At the mBEEF level, monoclinic Nb$_2$TaC$_2$ (No. 12) shows a density of states N(E) averaged over approximately E$_F$ ± 0.4 eV of 0.373 states/eV per atom.